crystal  space group  system  method  remark  result
GaAl3P4  P-43m  interstitial Mo, an ordered alloy  hybrid DFT (HSE06)  a lower state may be missing; less sure for a partly filled d or f shell; this method missed its lab check  transition level above valence band (+2/+1) 0.56 eV; transition level below conduction band (+2/+1) 1.75 eV; transition level above valence band (+1/0) 1.15 eV; transition level below conduction band (+1/0) 1.15 eV
the reaction Al(N(CH3)2)2Cl* → Al(N(CH3)2)2* + Cl* on Al/Cu-terminated θ-CuAl2(101)  -  -  rev-vdW-DF2  -  Al-Cl distance in the transition state (breaking bond) 3.03 Å; magnitude of the transition state's imaginary frequency (rigid slab) 64 cm-1; net Bader charge on the adsorbate in the transition state -0.41 e; zero-point correction to the forward barrier -0.05 eV
a-SiO2 between two TiN(001) contacts (1.7 extra O/nm²)  -  O vacancy (1.9 Å into the amorphous SiO2 from the electrode's outer plane; nearest its centre are Si at 1.2 Å, Ti at 1.9 Å and O at 2.4 Å) in a stack  PBEsol on r2SCAN geometries  atoms' shifts narrowly missed their lab check; one small model of the interface  initial-state Si 2p binding-energy shift caused by the defect (one atom 1.2 Å from the defect's centre) -0.52 eV; initial-state Ti 2p binding-energy shift caused by the defect (one atom 1.9 Å from the defect's centre) -0.32 eV; initial-state O 1s binding-energy shift caused by the defect (one atom 2.4 Å from the defect's centre) -0.40 eV; initial-state O 1s binding-energy shift caused by the defect (one atom 2.5 Å from the defect's centre) -0.38 eV; initial-state O 1s binding-energy shift caused by the defect (one atom 2.7 Å from the defect's centre) -0.39 eV; initial-state N 1s binding-energy shift caused by the defect (mean over 2 atoms 2.8 Å from the defect's centre) 0.08 eV
the aqueous cleavage of the Ge-Si bond of Ge(SiH3)(OH)2-SiH3 (a cluster model of SiGe) by water  -  2 further explicit waters, in pure water, an alternative to the lowest path found, direct path with no adduct  LC-ωPBE-D3(BJ)/SMD//B3LYP-D4  this method missed its lab check; ωB97M-V's barriers for Ge and SiGe are far above those from measured etch rates  Gibbs energy barrier at 25 °C (largest rise from the reactants or any minimum reached first) 174.8 kJ/mol
aqueous reaction of HF with GeF3-NHGe(OH)3 (a model cluster for the oxidised surface of germanium nitride) that breaks the Ge–N bond  -  3 further explicit waters, etchant at 1 mol/L, associative path  ωB97M-V/C-PCM//B3LYP-D4  this method missed its lab check  Gibbs energy of the reactant complex relative to the separated reactants (25 °C) 24.6 kJ/mol; Gibbs energy of the first transition state relative to the separated reactants (Ge-O forms and H transfer, 25 °C) 28.0 kJ/mol; Gibbs energy of the first intermediate relative to the separated reactants (adduct, 25 °C) 5.1 kJ/mol; Gibbs energy of the second intermediate relative to the separated reactants (adduct, 25 °C) 29.0 kJ/mol; Gibbs energy of the third intermediate relative to the separated reactants (adduct, 25 °C) -8.4 kJ/mol; Gibbs energy of the fourth transition state relative to the separated reactants (Ge-F forms and H transfer, 25 °C) -2.1 kJ/mol
adsorbate-free InP(110)  -  band of the umbrella of CH3 bonded to N (mixed with the antisymmetric deformation of CH3 bonded to Si; 2 modes per cell) at the reacting site after the step SiMe3(NMe2) → SiMe3* + NMe2*, 1.5 nm² cell  r2SCAN+rVV10  the product may have lower forms  harmonic wavenumber of the band's lowest mode 1417 cm-1; harmonic wavenumber of the band's highest mode 1442 cm-1
splitting of surface-bound Hf(CH3)2 into surface-bound Hf(CH3) and CH3 on the Si-terminated (210) face of HfSi (b shortest, a longest)  -  -  harmonic transition-state theory on rev-vdW-DF2  this method missed its lab check on barriers  log10 of the forward rate constant in s⁻¹ (200 °C) -2.2; log10 of the forward rate constant in s⁻¹ (300 °C) 0.4; log10 of the forward rate constant in s⁻¹ (400 °C) 2.2; log10 of the backward rate constant in s⁻¹ (300 °C, per site at unit coverages) 9.9
atomistic model 4 of SiO2 on the basal planes of 4H-SiC  -  C atom (bonded to 3 Si at 1.88 to 1.91 Å and 1 P at 1.89 Å; bonded to the added P; 1.3 Å into the 4H-SiC from the interface at the Si face (0001) of 4H-SiC) at a C dangling bond (backed by three C, a C on a Si site of the top layer) with P in place of the C (charge 0; 0.6 Å into the 4H-SiC from the interface at the Si face (0001) of 4H-SiC) in a stack  r2SCAN ΔSCF on HSE06 geometries  atoms' shifts narrowly missed their lab check; one small model of the interface  core-level C 1s binding-energy shift (relative to the mean line inside the 4H-SiC without the defect) 0.42 eV
perovskite-phase SrZrO3 with Sn occupying 2 of the Zr sites in 8 formula units  -  one quasi-random cell, stress-free, space group P21/m, pseudocubic axes a ≤ b ≤ c  DFT (LDA)  the same calculation in PBEsol on the r2SCAN+rVV10 structure missed its lab check  optical permittivity along a 4.52; optical permittivity along b 4.56; optical permittivity along c 4.55
m-HfO2  -  Ca_Hf–Sn_Hf center, charge -1, spin 1/2, about C1 symmetry, nucleus: O with 1 Sn at 2.00 Å, 1 Hf at 2.09 Å, 1 O at 2.16 Å and 1 Ca at 2.44 Å, with the most spin  hybrid DFT (HSE06)  this charge is never the stable one  isotropic ¹⁷O hyperfine coupling a -47.4 MHz; axial ¹⁷O hyperfine coupling b (A∥ = a + 2b) -79.3 MHz; net spin on the atom (in its Voronoi cell) 0.492 electrons; net s spin on the atom (in its PAW sphere) 0.009 electrons; net p spin on the atom (in its PAW sphere) 0.419 electrons
wurtzite AlN  P63mc  Hf on Al's site next to S on N's site, charge 0, spin 1, about C3v symmetry, nucleus: Hf with 4 N at 2.10 to 2.45 Å and 1 S at 2.40 Å, part of the defect and with the most spin  hybrid DFT (HSE06)  hardly checked against measurements for such a metal; the orbital term is left out, and may be large; the isotropic part lacks core polarization  principal ¹⁷⁷Hf hyperfine value (smallest in size) -32.5 MHz; principal ¹⁷⁷Hf hyperfine value (middle in size) -45.6 MHz; principal ¹⁷⁷Hf hyperfine value (largest in size) -45.6 MHz
4H-SiC  -  O_C–F_i center, 4H polytype, charge 0, Cs symmetry, atom: the defect's O, with 2 Si as neighbours  DFT (r2SCAN)  may depend on the cell's size and k-points  on-site force constant (stiffest axis, with all other atoms held) 52.0 eV/Å²; on-site force constant (middle axis, with all other atoms held) 18.4 eV/Å²; on-site force constant (softest axis, with all other atoms held) 5.76 eV/Å²
reaction 3 Ni(tmeda)Cl2(g) + 1/2 [AlCl3]2(g) + 9/2 H2(g) → Ni3Al(s) + 3 tmeda(g) + 9 HCl(g)  -  tmeda: tetramethylethylenediamine  rev-vdW-DF2  this method missed its lab check, putting depositions too far uphill  electronic reaction energy 3.83 eV; reaction free energy with each gas at 1 bar (200 °C) 0.13 eV; reaction free energy with each gas at 1 bar (300 °C) -0.57 eV; reaction free energy with each gas at 1 bar (400 °C) -1.27 eV
gaseous SiH2(SMe)  -  name: dihydrido(methanethiolato)silicon  binary-encounter-Bethe (BEB) theory on Hartree-Fock orbitals with an ωB97M-V threshold  this method missed its lab check  peak total electron-impact ionization cross section 10.8 Å²
a-In-Ga-O (cation ratio In:Ga = 2:1)  -  In atom (neighbours O at 2.07, 2.11 and 2.14 Å; nearest metal Ga at 3.01 Å; 2.21 Å from the defect) with the most spin in its sphere at an O vacancy holding one H (charge 0; as H on metal; the missing O was bonded to 2 In and 2 Ga; nearest metals Ga at 1.9 Å, Ga at 2.1 Å, In at 2.2 Å, In at 2.6 Å and Ga at 3.4 Å)  DFT (r2SCAN)  a learned potential made the glass; the structure isn't a minimum in HSE06; it may ionize in a larger cell; this form is never the stable one in HSE06  net s spin on the atom (in its PAW sphere) 0.143 electrons; net p spin on the atom (in its PAW sphere) 0.070 electrons; net d spin on the atom (in its PAW sphere) 0.008 electrons
gaseous IrO(OH)  -  name: hydroxooxoiridium  G0W0@ωB97X-D3(BJ)//ωB97X-D3(BJ)  not checked against measurements  binding energy of occupied level 1 (counted from the highest, with levels of like energy grouped) 9.5 eV; binding energy of occupied level 2 (counted from the highest, with levels of like energy grouped) 10.3 eV; binding energy of occupied level 3 (counted from the highest, with levels of like energy grouped) 13.3 eV; binding energy of occupied level 4 (counted from the highest, with levels of like energy grouped) 14.6 eV; binding energy of occupied level 5 (counted from the highest, with levels of like energy grouped) 15.3 eV; binding energy of occupied level 6 (counted from the highest, with levels of like energy grouped) 20.1 eV
antimony impurity at the (10-11)[1-210] symmetric tilt boundary in hexagonal close-packed ruthenium  -  one solute atom per 0.66 nm²  DFT (r2SCAN)  not checked against measurements  free-surface segregation energy from a substitutional site in bulk Ru (negative if bound) (solute left where the cleavage finds it) -3.00 eV
bare In0.5Ga0.5As (110) substrate  -  surface In atom (bonded to 3 As, and to Br of the adsorbate; 0.3 Å below the adsorbate-free surface's top heavy atom) beside reacted HBr (split into Br (on In) and H (on As)), coverage 0.69 per nm²  PBEsol ΔSCF on r2SCAN+rVV10 geometries  its lab check passed, but had no case like this; the alloy is an ordered stand-in; other products may be lower  core-level In 3d5/2 binding-energy shift (relative to the substrate's own line) -0.16 eV
polar orthorhombic (Pca21) Hf0.5Zr0.5O2 with Y on 6.25% of the cation sites and W on 3.12% of the cation sites  -  stress-free, one quasi-random Zr15Hf14Y2WO64 cell, uniform polarization reversal through the tetragonal structure  DFT (r2SCAN)  not checked against measurements  switching barrier 43.9 meV per formula unit; energy of the reversed state relative to the start, with the dopants left in place -5.7 meV per formula unit; spontaneous polarization (half the charge switched along c) 50.4 μC/cm²
TiSi2  Cmcm  Sn solute, rich limits set by the pure elements or spontaneous vacancies, ignoring other compounds  DFT (r2SCAN)  this method missed its lab check  equilibrium activation energy of diffusion by Si vacancies, from its most stable site (Ti-rich) 0.62 eV; equilibrium activation energy of diffusion by Si vacancies, from its most stable site (Si-rich) 1.33 eV
hafnon (HfSiO4)  -  N_O–N_O center, charge -1, spin 1/2, about C1 symmetry, nucleus: Hf with 7 O at 2.11 to 2.29 Å and 1 N at 2.14 Å, 2.14 Å from the atom with the most spin  PBEsol on HSE06 geometries  this charge is never the stable one; the isotropic part lacks core polarization  isotropic ¹⁷⁷Hf hyperfine coupling a -16.5 MHz; axial ¹⁷⁷Hf hyperfine coupling b (A∥ = a + 2b) 0.91 MHz
MgZnSe2  P-4m2  point defect In_Zn, an ordered alloy  DD-RSH-CAM  a lower state may be missing; a charge may not be stable; this method missed its lab check  transition level above valence band (+1/0) 3.40 eV; transition level below conduction band (+1/0) 0.35 eV; transition level above valence band (0/-1) 3.46 eV; transition level below conduction band (0/-1) 0.29 eV
gaseous WF4  -  name: tungsten tetrafluoride  binary-encounter-Bethe (BEB) theory on G0W0 levels//ωB97X-D3(BJ)  not checked against measurements  total electron-impact ionization cross section at 70 eV 8.51 Å²; total electron-impact ionization cross section at 100 eV 9.01 Å²; total electron-impact ionization cross section at 200 eV 8.15 Å²; total electron-impact ionization cross section at 500 eV 5.35 Å²; total electron-impact ionization cross section at 1000 eV 3.40 Å²
rock-salt Al0.75Sc0.25N co-doped with 4.17 at.% Zn and 4.17 at.% Hf (cation basis)  -  stress-free, one quasi-random Al32Sc12Hf2Zn2N48 cell  DFT (LDA)  the same calculation in r2SCAN+rVV10 missed its lab check  energy relative to the wurtzite phase 52.4 meV per formula unit